compound, space group, system, method, remark, formation enthalpy [eV]
rock-salt ZrN, -, "neutral zirconium-site vacancy (V(Zr)), zirconium-rich, 32 atoms/cell", PBEsol, -, 3.63
zinc-blende InSb, -, "neutral antimony-site vacancy (V(Sb)), antimony-rich, 32 atoms/cell", SevenNet-0 (machine-learned potential), -, 1.43
rock-salt AgBr, -, "neutral silver interstitial (Ag(i)), silver-rich, 32 atoms/cell", r2SCAN, -, 1.91
B20 CoGe, "P2_13, cubic", "neutral cobalt-site vacancy (V(Co)), cobalt-rich, 32 atoms/cell", LDA, doubtful: it includes the strain energy of another functional's geometry, 0.85
ordered Mg0.25Cd0.75Te, "P3m1, trigonal", "neutral cadmium on the magnesium site (Cd(Mg)), 32-site supercell, all Δμ = 0 relative to the elemental phases", PBE+D3, doubtful: it includes the strain energy of another functional's geometry, 0.82
C15 Au2Na, -, "neutral sodium-site vacancy (V(Na)), sodium-rich, 24 atoms/cell", PBEsol, -, 1.51
InCuGa2O4, "P-6m2, hexagonal", "neutral copper on the gallium site (Cu(Ga)), 32-site supercell, all Δμ = 0 relative to the elemental phases", MACE-MPA-0 (machine-learned potential), -, 3.42
ordered Sn0.0625Ge0.0625Si0.875, "P-42m, tetragonal", "neutral silicon-site vacancy (V(Si)) (site 5 of 5), 32-site supercell, all Δμ = 0 relative to the elemental phases", PW91, doubtful: it includes the strain energy of another functional's geometry, 3.29
CoNi3Si8, Pm-3m, "neutral Ni interstitial, 24-atom cell, from the pure elements", r2SCAN, doubtful: it includes the strain energy of another functional's geometry, 0.97
PbF4, "I4/mmm, tetragonal", "neutral fluorine-site vacancy (V(F)) (2-fold site), lead-rich, 25 atoms/cell", LDA, doubtful: it includes the strain energy of another functional's geometry, 0.47
hexagonal antiperovskite LiBa3N, -, "neutral lithium-site vacancy (V(Li)), 30-site supercell, all Δμ = 0 relative to the elemental phases", LDA, doubtful: it includes the strain energy of another functional's geometry, 0.39
In2GaAlP4, "Pmm2, orthorhombic", "neutral indium on the gallium site (In(Ga)), 32-site supercell, all Δμ = 0 relative to the elemental phases", MACE-MPA-0 (machine-learned potential), -, 0.39
CsGeBr2I, "Pm, monoclinic", "neutral bromine interstitial (Br(i)), 30-site supercell, all Δμ = 0 relative to the elemental phases", PET-OMat-S+D3(BJ) (machine-learned potential), -, -0.74
MgGaAlSe4, I-4, "neutral Se-on-Mg antisite, 35-atom cell, from the pure elements", PET-OMAD-S (machine-learned potential), -, 3.71
ZrSnTe, "P4/nmm, tetragonal", "neutral tin on the zirconium site (Sn(Zr)), 24-site supercell, all Δμ = 0 relative to the elemental phases", PBE, -, 2.37
zinc-blende HgSe, -, "neutral selenium-site vacancy (V(Se)), mercury-rich, 32 atoms/cell", optB88-vdW, -, 1.02